DFT results

(001) orthorhombic Li2O surface (No. 62), film 5.8 angstroms in thickness
functional: r2SCAN meta-GGA
IP: 3.71 eV

tetragonal CuTlS (No. 129), 2D sheet, thickness of 2 layers
functional: GW (G0W0 from PBEsol)
calculated band gap: 0.86 eV

monazite-type CaSeO4 (P21/c), neutral Ca vacancy, 24-atom cell
functional: DFT (PBEsol)
mean outward displacement of first-shell atoms from the defect site: 0.178 angstrom
largest atomic shift in the host crystal: 0.584 angstrom

B-V2O5 (C2/c), Pt substituting for V, 1 in 8
functional: HSE06 hybrid DFT
a-axis lattice constant: 12.08 angstrom
b lattice parameter: 4.662 angstrom
unit-cell edge length c: 5.319 angstrom
⟨d⟩ from the doped site to its 3 NNs: 1.940 angstrom
ΔV/V (per-atom volumes): 2.521 %

In3Ga3AsSb5 (P3m1), neutral In-on-Ga antisite (site 3 of 3), 36-atom cell
functional: r2SCAN meta-GGA
mean outward displacement of first-shell atoms from the defect site: 0.131 angstrom
largest atomic shift in the host crystal: 0.138 angstrom

(100) orthorhombic PtCaH4 surface (No. 71), film 11.6 angstroms in thickness
functional: HSE06 hybrid DFT
slab thickness between the outermost nuclei: 10.18 angstrom
shortest interatomic distance: 1.634 angstrom

HfPd2In (P4/mmm), (110) surface, 4.7 Å film
functional: DFT (PBEsol)
remark: doubtful
DOS near E_F (about ±0.2 eV): 0.801 states/eV per atom

PtHf2Se4Te2, 2D sheet
functional: DFT (PBEsol)
remark: doubtful
E_vac − E_CBM: 4.53 eV

(11-20) rhombohedral AcNaPo2 surface (No. 166), film 7.2 angstroms in thickness
functional: r2SCAN meta-GGA
calculated band gap: 1.15 eV

(110) tetragonal AgRh2Sc3 surface (No. 123), film 6.8 angstroms in thickness
functional: DFT (PBEsol)
E_vac − E_F: 3.86 eV

NdNi2Ge2 (I4/mmm)
functional: PET-OMat-S (machine-learned potential)
formation energy from the elements: -0.69 eV/atom

tetragonal GeS2 (No. 122)
functional: DD-RSH-CAM
calculated widest band gap in the vicinity of the Fermi level: 4.338 eV
calculated gap between the highest occupied and lowest unoccupied levels: 4.338 eV
lab value: GeS2 (phase not stated): band gap 3.4 eV